{"compound": "hydrogenated amorphous silicon carbide (SiC:H) with 42% H (modelled as Si40C44H60)", "system": "reaction Si-H + H2S → Si-SH + H2 of one molecule with one Si-H bond, at one 1.49 Å bond picked as typical, with the attacked Si bonded to 2 H and 2 C, and the leaving H to 1 Si, at the transition state", "method": "r²SCAN+rVV10", "remark": "the glass is a bond-switching model", "imaginary frequency (rest of the glass fixed) [1/cm]": 942, "Si–H distance (attacked atom to leaving atom) [Å]": 1.74, "Si···S separation of the attacked centre and the guest molecule's S [Å]": 2.60, "S–H distance (S from the molecule, H the transferred atom) [Å]": 1.67, "distance between the leaving H and the transferred H [Å]": 0.99}
{"compound": "organosilicate glass (SiCOH) with one methyl group to three Si (modelled as Si30C10O55H30)", "system": "reaction Si-O + HBr → Si-Br + H-O of one molecule with one Si-O bond, at one 1.63 Å bond picked as typical, with the attacked Si bonded to 3 O and 1 C, and the leaving O to 2 Si at an angle of 144° to the bond, at the transition state", "method": "r²SCAN+rVV10", "remark": "the glass is a bond-switching model; the attacked bond doesn't fully break; a higher saddle may lie on the way", "imaginary frequency (rest of the glass fixed) [1/cm]": 64, "Si–O distance (attacked atom to leaving atom) [Å]": 1.83, "Si···Br separation of the attacked centre and the guest molecule's Br [Å]": 2.74, "Br–H distance (Br from the molecule, H the transferred atom) [Å]": 2.59, "r(leaving O···transferred H) [Å]": 0.99}
{"compound": "GeSe in non-crystalline form", "system": "reaction Ge-Ge + H2O → Ge-OH + H-Ge of one molecule with one Ge-Ge bond, at one 2.65 Å bond picked for a low transition state, with the attacked Ge bonded to 2 Se and 2 Ge, and the leaving Ge to 2 Se and 2 Ge at angles of 99°, 108° and 140° to the bond, at the transition state", "method": "r²SCAN+rVV10", "remark": "a learned potential made the glass; the highest of 2 saddles", "imaginary frequency (rest of the glass fixed) [1/cm]": 94, "separation between the attacked Ge and the departing Ge [Å]": 3.39, "Ge···O separation of the attacked centre and the guest molecule's O [Å]": 2.27, "O–H distance (O from the molecule, H the transferred atom) [Å]": 0.99, "r(leaving Ge···transferred H) [Å]": 2.04}
{"compound": "TiO2 in non-crystalline form", "system": "reaction Ti-O + H2S → Ti-SH + H-O of one molecule with one Ti-O bond, at the barrier top, for one 1.88 Å bond chosen for a low TS, joining the attacked Ti (6 O neighbours) and the leaving O (3 Ti neighbours, at 94° and 131° to the bond)", "method": "r²SCAN+rVV10", "remark": "a learned potential made the glass; other bonds change too; the attacked bond doesn't fully break; a higher saddle may lie on the way", "imaginary frequency (rest of the glass fixed) [1/cm]": 659, "Ti–O distance (attacked atom to leaving atom) [Å]": 2.07, "Ti···S separation of the attacked centre and the guest molecule's S [Å]": 2.58, "S–H distance (S from the molecule, H the transferred atom) [Å]": 1.55, "r(leaving O···transferred H) [Å]": 1.24}
{"compound": "borophosphosilicate glass with three B and two P to 14 Si (modelled as Si28B6P4O75)", "system": "reaction Si-O + H2S → Si-SH + H-O of one molecule with one Si-O bond, at one 1.6 Å bond picked for a low product, with the attacked Si bonded to 4 O, and the leaving O to 1 B and 1 Si at an angle of 140° to the bond, at the transition state", "method": "r²SCAN+rVV10", "remark": "the glass is a bond-switching model", "imaginary frequency (rest of the glass fixed) [1/cm]": 343, "Si–O distance (attacked atom to leaving atom) [Å]": 1.86, "Si···S separation of the attacked centre and the guest molecule's S [Å]": 2.55, "S–H distance (S from the molecule, H the transferred atom) [Å]": 1.66, "r(leaving O···transferred H) [Å]": 1.14}
{"compound": "In2O3 in non-crystalline form", "system": "reaction In-O + H2 → In-H + H-O of one molecule with one In-O bond, at the first-order saddle point, one 2.11 Å In–O bond taken as typical, attacked In bonded to 5 O, leaving O to 4 In angled at 99°, 117°, 126° from the bond", "method": "r²SCAN+rVV10", "remark": "a learned potential made the glass; other bonds change too; reducing the cations instead may be far more favourable", "imaginary frequency (rest of the glass fixed) [1/cm]": 777, "In–O distance (attacked atom to leaving atom) [Å]": 2.36, "separation between the In under attack and the incoming molecule's attacking H [Å]": 2.01, "H···H distance (attacking atom of the molecule to transferred atom) [Å]": 0.93, "r(leaving O···transferred H) [Å]": 1.26}
{"compound": "amorphous phosphosilicate with a 1:8 phosphorus-to-silicon atom ratio (represented by Si32P4O74)", "system": "reaction P-O + CH3OH → P-OCH3 + H-O of one molecule with one P-O bond, at the activated complex for one 1.59 Å bond taken because it yields a low product, the attacked P being bonded to 4 O and the leaving O to 2 P at an angle of 132° to that bond", "method": "r²SCAN+rVV10", "remark": "the glass is a bond-switching model; the highest of 2 saddles; the H passes by way of another atom; a higher saddle may lie on the way", "imaginary frequency (rest of the glass fixed) [1/cm]": 1028, "P–O distance (attacked atom to leaving atom) [Å]": 1.61, "P···O separation of the attacked centre and the guest molecule's O [Å]": 1.94, "O–H distance (O from the molecule, H the transferred atom) [Å]": 1.21, "r(leaving O···transferred H) [Å]": 2.91}
{"compound": "a-SiO_x with x = 1.75 (simulation cell: Si40O70)", "system": "reaction Si-Si + HCl → Si-Cl + H-Si of one molecule with one Si-Si bond, typical 2.29 Å Si–Si bond, attacked Si bonded to 3 O and 1 Si, leaving Si to 3 O and 1 Si at angles 108°, 109°, 111° to the bond, transition state", "method": "r²SCAN+rVV10", "remark": "the glass is a bond-switching model; other bonds change too", "imaginary frequency (rest of the glass fixed) [1/cm]": 313, "separation between the attacked Si and the departing Si [Å]": 2.74, "Si···Cl separation of the attacked centre and the guest molecule's Cl [Å]": 2.93, "Cl–H distance (Cl from the molecule, H the transferred atom) [Å]": 2.08, "r(leaving Si···transferred H) [Å]": 1.59}
{"compound": "SiOCN glass (H atomic fraction 11%, model stoichiometry Si40O40N18C10H14)", "system": "reaction Si-C + CH3OH → Si-OCH3 + H-C of one molecule with one Si-C bond, at one 1.88 Å bond picked as typical, with the attacked Si bonded to 2 O, 1 N and 1 C, and the leaving C to 2 H and 2 Si at angles of 106°, 106° and 129° to the bond, at the transition state", "method": "r²SCAN+rVV10", "remark": "the glass is a bond-switching model", "imaginary frequency (rest of the glass fixed) [1/cm]": 1022, "Si–C distance (attacked atom to leaving atom) [Å]": 2.16, "Si···O separation of the attacked centre and the guest molecule's O [Å]": 1.83, "O–H distance (O from the molecule, H the transferred atom) [Å]": 1.15, "r(leaving C···transferred H) [Å]": 1.42}
{"compound": "amorphous GeS2", "system": "reaction Ge-S + HCl → Ge-Cl + H-S of one molecule with one Ge-S bond, at one 2.35 Å bond picked for a low transition state, with the attacked Ge bonded to 2 S, and the leaving S to 2 Ge at an angle of 83° to the bond, at the transition state", "method": "r²SCAN+rVV10", "remark": "a learned potential made the glass; the attacked bond doesn't fully break", "imaginary frequency (rest of the glass fixed) [1/cm]": 105, "Ge–S distance (attacked atom to leaving atom) [Å]": 2.46, "Ge···Cl separation of the attacked centre and the guest molecule's Cl [Å]": 2.65, "Cl–H distance (Cl from the molecule, H the transferred atom) [Å]": 1.39, "r(leaving S···transferred H) [Å]": 1.93}
{"compound": "GeSe2 in non-crystalline form", "system": "reaction Ge-Se + H2O → Ge-OH + H-Se of one molecule with one Ge-Se bond, at the saddle point for breaking a typical 2.4 Å bond between the Ge under attack (4 Se neighbors) and the leaving Se (2 Ge neighbors, bond angle 101°)", "method": "r²SCAN+rVV10", "remark": "a learned potential made the glass; the highest of 2 saddles", "imaginary frequency (rest of the glass fixed) [1/cm]": 90, "Ge–Se distance (attacked atom to leaving atom) [Å]": 3.19, "Ge···O separation of the attacked centre and the guest molecule's O [Å]": 2.11, "O–H distance (O from the molecule, H the transferred atom) [Å]": 0.99, "r(leaving Se···transferred H) [Å]": 2.30}